Calculated properties

PBEsol run on LiBSiO4 in I-4, No. 82, (001) biaxial strain, ε = +1.6% finished: energy relative to the unstrained cell = 1.827 meV/atom, mean in-plane stress, positive in tension = 2.264 GPa
GFN1-xTB (tight binding) run on white tin (tin), (001) biaxial strain, ε = -2.4% finished: energy relative to the unstrained cell = 22.43 meV/atom, mean in-plane stress, positive in tension = -7.322 GPa
optB88-vdW run on magnesium germanium nitride in R3m, No. 160, (0001) biaxial strain, ε = +0.75% finished: energy relative to the unstrained cell = 1.368 meV/atom, mean in-plane stress, positive in tension = 2.124 GPa
PW91 run on Mg3ZnO4 in P4/mmm, No. 123, (001) biaxial strain, ε = -1.6% finished: energy relative to the unstrained cell = 4.596 meV/atom, mean in-plane stress, positive in tension = -5.015 GPa
GFN1-xTB (tight binding) run on nickel disilicide in Fm-3m, No. 225, -1.5% [001] uniaxial strain finished: energy relative to the unstrained cell = 0.259 meV/atom, uniaxial stress, positive in tension = -0.250 GPa
PBEsol run on Ba2CuO2Cl in R-3m, +1.5% uniaxial strain along [0001], other dimensions held finished: energy relative to the unstrained cell = 0.890 meV/atom, uniaxial stress, positive in tension = 0.984 GPa
MACE-MPA-0 (machine-learned potential) run on Zn2STe in P-4m2, +3% biaxial strain in the (001) plane, other dimensions held finished: energy relative to the unstrained cell = 13.93 meV/atom, mean in-plane stress, positive in tension = 2.812 GPa
PBEsol run on Ni2Ga3 in P-3m1, No. 164, (0001) biaxial strain, ε = +1% (remark: doubtful) finished: energy relative to the unstrained cell = 2.519 meV/atom
PBEsol run on InAlPAs in P3m1, No. 156, (0001) biaxial strain, ε = +1.2% finished: energy relative to the unstrained cell = 3.133 meV/atom, mean in-plane stress, positive in tension = 1.732 GPa
SevenNet-0+D3(BJ) (machine-learned potential) run on cesium auride in Pm-3m, No. 221, (110) biaxial strain, ε = +1.6% finished: energy relative to the unstrained cell = 1.570 meV/atom, mean in-plane stress, positive in tension = 0.389 GPa
r²SCAN run on wurtzite beryllia, (0001) biaxial strain, ε = -1.5% finished: energy relative to the unstrained cell = 5.847 meV/atom, mean in-plane stress, positive in tension = -8.815 GPa
PET-OMat-S (machine-learned potential) run on PtCu3 in Pm-3m, +2.4% uniaxial strain along [001], other dimensions held finished: energy relative to the unstrained cell = 4.900 meV/atom, uniaxial stress, positive in tension = 4.936 GPa
PET-OMAD-S (machine-learned potential) run on Si2GeSn in Pmm2, No. 25, (001) biaxial strain, ε = +0.75% finished: energy relative to the unstrained cell = 0.808 meV/atom, mean in-plane stress, positive in tension = 0.732 GPa
MEAM (force field) run on aluminum in Fm-3m, No. 225, +1% uniaxial deformation along [110], cell otherwise fixed finished: energy relative to the unstrained cell = 0.599 meV/atom, uniaxial stress, positive in tension = 1.142 GPa
r²SCAN run on hexagonal La2O2S in P-3m1, +4.5% biaxial strain in the (0001) plane finished: energy relative to the unstrained cell = 38.98 meV/atom, mean in-plane stress, positive in tension = 6.514 GPa
GFN1-xTB (tight binding) run on Pt in Fm-3m, +1.5% biaxial strain in the (001) plane finished: energy relative to the unstrained cell = -0.794 meV/atom, mean in-plane stress, positive in tension = -0.122 GPa